Simulation summary

At the DFT-r2SCAN level, BaGe (space group I4₁/amd, #141) shows a mean Bader basin volume (Ba) of 31.4 Å³ and a mean Bader basin volume (Ge) of 35.8 Å³.
According to DFT-r2SCAN, RhNi₉Ti₂ (space group P4/mmm, #123) has a mean Bader basin volume (Ti) of 8.8 Å³, a mean Bader basin volume (Ni) of 11.7 Å³ and a mean Bader basin volume (Rh) of 14.5 Å³.
At the DFT-r2SCAN level, Fe8Ge (space group I4/mmm) shows a mean Bader basin volume (Fe) of 11.8 Å³ and a mean Bader basin volume (Ge) of 14.6 Å³.
At the r2SCAN+rVV10 level, InCaNaBr₆ (space group P3̄1c, #163) shows a mean Bader basin volume (Na) of 9.9 Å³, a mean Bader basin volume (Ca) of 13.6 Å³, a mean Bader basin volume (In) of 15.1 Å³ and a mean Bader basin volume (Br) of 39.4 Å³.
According to DFT-r2SCAN, Zn₄CuNi₁₅ (space group P4/mmm, #123) has a mean Bader basin volume (Ni) of 11.1 Å³, a mean Bader basin volume (Cu) of 10.5 Å³ and a mean Bader basin volume (Zn) of 10.4 Å³.
At the DFT-r2SCAN level, Sn₆Co₆Zr (space group P6/mmm, #191) shows a mean Bader basin volume (Zr) of 15.6 Å³, a mean Bader basin volume (Co) of 13.1 Å³ and a mean Bader basin volume (Sn) of 19.7 Å³.
According to r2SCAN+rVV10, C₁₁H₁₁BrO₂S (space group P1̄, #2) has a mean Bader basin volume (C) of 10.8 Å³, a mean Bader basin volume (H) of 6.2 Å³, a mean Bader basin volume (O) of 17.7 Å³, a mean Bader basin volume (S) of 6.8 Å³ and a mean Bader basin volume (Br) of 40.1 Å³.
According to DFT-r2SCAN, GaAu₆Mn (space group C2/m, #12) has a mean Bader basin volume (Mn) of 11.2 Å³, a mean Bader basin volume (Au) of 18.9 Å³ and a mean Bader basin volume (Ga) of 12.5 Å³.
According to DFT-r2SCAN, Ni3Cu2Zn2 (space group C2/m) has a mean Bader basin volume (Ni) of 11.4 Å³, a mean Bader basin volume (Cu) of 11.6 Å³ and a mean Bader basin volume (Zn) of 11.3 Å³.
According to DFT-r2SCAN, CeBaTl₂F₈ (space group Pmmm, #47) has a mean Bader basin volume (Tl) of 29.3 Å³, a mean Bader basin volume (Ba) of 24.4 Å³, a mean Bader basin volume (Ce) of 15.2 Å³ and a mean Bader basin volume (F) of 15.4 Å³.
According to DFT-r2SCAN, TiP-type ZrAs (space group P6₃/mmc, #194) has a mean Bader basin volume (Zr) of 14.5 Å³ and a mean Bader basin volume (As) of 26.4 Å³.
At the DFT-r2SCAN level, OsKOF₄ (space group C2/m, #12) shows a mean Bader basin volume (K) of 18.6 Å³, a mean Bader basin volume (Os) of 10.5 Å³, a mean Bader basin volume (O) of 12.7 Å³ and a mean Bader basin volume (F) of 14.4 Å³.
According to DFT-r2SCAN, TiTaCAs (space group P63mc) has a mean Bader basin volume (Ti) of 9.0 Å³, a mean Bader basin volume (Ta) of 12.4 Å³, a mean Bader basin volume (C) of 12.8 Å³ and a mean Bader basin volume (As) of 20.5 Å³.
According to DFT-r2SCAN, PuCe₂S₆ (space group Immm, #71) has a mean Bader basin volume (Ce) of 18.2 Å³, a mean Bader basin volume (Pu) of 18.4 Å³ and a mean Bader basin volume (S) of 25.7 Å³.
According to DFT-r2SCAN, Zr3Cu2Al7 (space group R-3m) has a mean Bader basin volume (Zr) of 17.1 Å³, a mean Bader basin volume (Cu) of 22.3 Å³ and a mean Bader basin volume (Al) of 14.4 Å³.
At the r2SCAN+U+rVV10 level, VSbF2 (space group C2/m) shows a mean Bader basin volume (V) of 10.7 Å³, a mean Bader basin volume (Sb) of 35.3 Å³ and a mean Bader basin volume (F) of 13.9 Å³.
At the DFT-r2SCAN level, AgInS2 (space group R-3m) shows a mean Bader basin volume (Ag) of 18.5 Å³, a mean Bader basin volume (In) of 15.1 Å³ and a mean Bader basin volume (S) of 23.1 Å³.
According to DFT-r2SCAN, ReGd₃O₇ (space group Cmcm, #63) has a mean Bader basin volume (Gd) of 14.4 Å³, a mean Bader basin volume (Re) of 10.2 Å³ and a mean Bader basin volume (O) of 13.2 Å³.
According to r2SCAN+rVV10, C₁₅H₁₄Cl₂CuN₆O₂ (space group P1̄, #2) has a mean Bader basin volume (Cu) of 11.6 Å³, a mean Bader basin volume (C) of 10.1 Å³, a mean Bader basin volume (O) of 13.1 Å³, a mean Bader basin volume (N) of 11.4 Å³, a mean Bader basin volume (H) of 6.3 Å³ and a mean Bader basin volume (Cl) of 30.9 Å³.
According to DFT-r2SCAN, Pt₂Pd₉Co (space group P4/mmm, #123) has a mean Bader basin volume (Co) of 11.0 Å³, a mean Bader basin volume (Pd) of 14.7 Å³ and a mean Bader basin volume (Pt) of 16.9 Å³.
According to r2SCAN+rVV10, TaZrS₄ (space group C2/m, #12) has a mean Bader basin volume (Zr) of 12.2 Å³, a mean Bader basin volume (Ta) of 12.3 Å³ and a mean Bader basin volume (S) of 25.3 Å³.
According to r2SCAN+rVV10, TeS₂ (space group P3̄m1, #164) has a mean Bader basin volume (Te) of 19.7 Å³ and a mean Bader basin volume (S) of 27.0 Å³.
At the DFT-r2SCAN level, GaBa₂Ge (space group P2₁/m, #11) shows a mean Bader basin volume (Ba) of 32.5 Å³, a mean Bader basin volume (Ga) of 34.3 Å³ and a mean Bader basin volume (Ge) of 38.1 Å³.
According to DFT-r2SCAN, In₆Ag₂Ba (space group P4/mmm, #123) has a mean Bader basin volume (Ba) of 29.9 Å³, a mean Bader basin volume (Ag) of 26.0 Å³ and a mean Bader basin volume (In) of 26.2 Å³.